Calculations on the elementary step CHCHCHCC* + O* → CCHCHCC* + OH* on Mo(111) with rev-vdW-DF2 yield a C-H distance in the transition state (breaking bond) of 1.48 Å, a H-O distance in the transition state (forming bond) of 1.22 Å, a magnitude of the transition state's imaginary frequency (rigid slab) of 1380 cm-1, a net Bader charge on the adsorbate in the transition state of -3.12 e and a zero-point correction to the forward barrier of -0.14 eV.

With rev-vdW-DF2, we obtain for *CH2C(C)O → *CHC(C)O + *H over Rh(211) a C-H distance in the transition state (breaking bond) of 1.59 Å, a magnitude of the transition state's imaginary frequency (rigid slab) of 812 cm-1, a net Bader charge on the adsorbate in the transition state of -0.59 e and a zero-point correction to the forward barrier of -0.15 eV.

With rev-vdW-DF2, we obtain for *CCHCCHCHO → *CCHCCHCO + *H over Ru(0001) a C-H distance in the transition state (breaking bond) of 1.53 Å, a magnitude of the transition state's imaginary frequency (rigid slab) of 695 cm-1, a net Bader charge on the adsorbate in the transition state of -1.38 e and a zero-point correction to the forward barrier of -0.16 eV.

Calculations on the dissociation of cyclo[CH2CH2CHCHCH]* into CpH* and H* on the Ir(211) surface with rev-vdW-DF2 yield a C-H distance in the transition state (breaking bond) of 1.41 Å, a magnitude of the transition state's imaginary frequency (rigid slab) of 579 cm-1, a net Bader charge on the adsorbate in the transition state of 0.01 e and a zero-point correction to the forward barrier of -0.13 eV.